DFT results

1. PtSCl [C2/m]: r2SCAN+D4 magnetic moment 0.0 μB per atom
2. V₂O₂(OH)₃ [Cm]: r2SCAN meta-GGA magnetic moment 0.0 μB per atom
3. Cs₂PbBrF₆ [C2/m]: r2SCAN+rVV10 magnetic moment 0.0 μB per atom
4. Fe₃Ge₂Sb [P6/mmm]: r2SCAN meta-GGA magnetic moment 0.0 μB per atom
5. CsGeF₅ [P6₃/m]: GGA-PBE magnetic moment 0.0 μB per atom
6. SrFe₄O₇ [P312]: r2SCAN meta-GGA magnetic moment 0.0 μB per atom
7. rubidium thiocyanate (RbSCN) [Cm]: r2SCAN meta-GGA magnetic moment 0.0 μB per atom
8. Cs₂LiMnCl₆ [I4/mmm]: r2SCAN+U+rVV10 magnetic moment 0.4 μB per atom
9. Rb2MnCl5 [P4/nmm]: r2SCAN+U+rVV10 (remark: the magnetic order is undecided) magnetic moment 0.5 μB per atom
10. LiBaMg [Cmcm]: r2SCAN meta-GGA magnetic moment 0.0 μB per atom
11. MgAl₂Se₄ [R-3m]: HSEsol magnetic moment 0.0 μB per atom
12. CeAgGe [P6₃mc]: r2SCAN meta-GGA magnetic moment 0.0 μB per atom
13. LaLuSe2 [Fd-3m]: r2SCAN meta-GGA magnetic moment 0.0 μB per atom
14. cadmium telluride (CdTe) [P4/nbm]: GGA-PBE magnetic moment 0.0 μB per atom
15. lithium ozonide (LiO₃) [I4₁md]: r2SCAN meta-GGA (remark: the magnetic order is undecided) magnetic moment 0.2 μB per atom
16. LiMnRuAs [Cmme]: r2SCAN meta-GGA magnetic moment 0.8 μB per atom
17. Li₂EuBe₂Ge₂ [R-3m]: r2SCAN+rVV10 (remark: the magnetic order is undecided) magnetic moment 1.0 μB per atom
18. Tl₃BaCl₅ [I4/mmm]: r2SCAN meta-GGA magnetic moment 0.0 μB per atom
19. GdLuGe [Pnma]: r2SCAN meta-GGA magnetic moment 3.0 μB per atom
20. Au(AsF₆)F₂ [P-1]: r2SCAN+rVV10 magnetic moment 0.0 μB per atom
21. CuSiB₆ [C2/m]: r2SCAN+rVV10 magnetic moment 0.0 μB per atom
22. InAlTe₂ [I4/mcm]: r2SCAN meta-GGA magnetic moment 0.0 μB per atom
23. Pb₂TiTcO₆ [C2/m]: r2SCAN meta-GGA magnetic moment 0.0 μB per atom
24. La₃Mn₂Ga₃O₁₂ [R3]: r2SCAN meta-GGA (remark: the magnetic order is undecided) magnetic moment 0.1 μB per atom
25. KNaAg₃F₅ [R3m]: r2SCAN+U magnetic moment 0.0 μB per atom
26. trinickel diselenide (Ni₃Se₂) [Ia-3d]: r2SCAN meta-GGA magnetic moment 0.0 μB per atom
27. zirconium nitride iodide (ZrNI) [P-1]: GGA-PBE magnetic moment 0.0 μB per atom
28. PbBi₂HgTe₅ [R3m]: r2SCAN+rVV10 magnetic moment 0.0 μB per atom
29. LiBO2 [P21]: r2SCAN+rVV10 magnetic moment 0.0 μB per atom
30. double perovskite K₂LiScF₆: HSE06 hybrid DFT magnetic moment 0.0 μB per atom
31. LaZnSn [P6₃mc]: r2SCAN meta-GGA magnetic moment 0.0 μB per atom
32. VMoC2 [P63/mmc]: GGA-PBE magnetic moment 0.0 μB per atom